First-principles data

At the PET-OMat-S+D3(BJ) (machine-learned potential) level, Lu2MgO4 [Fd-3m] shows a longitudinal speed of sound in a polycrystal of 5.269 km/s, a transverse speed of sound in a polycrystal of 2.822 km/s and an elastic Debye temperature of 395.3 K.
At the r²SCAN level, ZnCuBa2 [R3m] shows a resistivity from phonons at 300 K (in the basal plane) of 43.17 μΩ cm, a resistivity from phonons at 300 K (along c) of 54.30 μΩ cm, an electron-phonon coupling constant λ of 0.491 and an electrons' mean free path at 300 K of 4.855 nm.
At the GGA-PBEsol level, WPd2 [Immm] shows a density of states within about 0.2 eV of the Fermi level of 0.571 states/eV per atom, a mean Fermi velocity of 4.981 10⁵ m/s, a shear modulus (Hill average) of 122.3 GPa, a Young's modulus (Hill average) of 319.0 GPa, a Drude plasma energy (mean over directions) of 5.417 eV and a resistivity times mean free path, ρλ (mean over directions) of 9.743 10⁻¹⁶ Ω m².
According to rVV10, HfZrS2Se2 [C2/m] has an energy of formation of -1.49 eV/atom.
At the LDA level, ordered KLiS0.5Se0.5 [P4mm] shows a volume of 21.2 Å³/atom.
According to vdW-DF3-opt2, Mg3BeSe4 [I-42m] has a volume of 23.8 Å³/atom.
At the GGA-PBEsol level, NbVW [P-3m1] (+3.6% shear strain between [0001] and [1-100]) shows a density of states within about 0.2 eV of the Fermi level of 1.064 states/eV per atom, an energy relative to the unstrained cell of 3.627 meV/atom and a shear stress of 2.356 GPa.
At the DD-r2SCANH level, MgCd2SeTe2 [Cm] shows a calculated smallest direct gap of 2.235 eV.
At the r²SCAN level, ordered BaZr0.5Ti0.5O3 [Fm-3m] (uniaxial [111] strain of -0.75%) shows a lowest optical phonon at the zone centre (negative if imaginary) of 119.9 cm⁻¹, a mean electronic relative permittivity of 5.126, a long-wavelength refractive index (mean over directions) of 2.264 and a birefringence (extraordinary less ordinary index) of -0.006.
According to HSE06, HfSrP2O8 [P-3] (remark: without LO-TO splitting) has a top optical phonon of 1237 cm-1.
According to rSCAN, NaAlAsH [P63mc] (-1% uniaxial strain along [11-20]) has a calculated smallest direct gap of 3.083 eV.
According to HSE06, rock-salt BaO [Fm-3m] (under +1.5% shear between [001] and [110]) has a calculated band gap of 3.33 eV. Experimentally, unstrained BaO (Fm-3m) has a band gap of 4.2 eV (single crystal).
At the HSE12s level, Ni2PtPdGe2 [P4mm] shows a calculated band gap of 0.00 eV.
At the r²SCAN level, ordered SnS1.5Se0.5 [Ima2] ((001) biaxial strain, ε = -3%) (remark: without LO-TO splitting) shows a top optical phonon of 325 cm-1.
At the HISS level, Ge3La2S6 [R3m] shows a calculated band gap of 0.00 eV.
At the RPA@r2SCAN level, Sr2IrH5 [I4mm] shows an energy of formation of -0.62 eV/atom.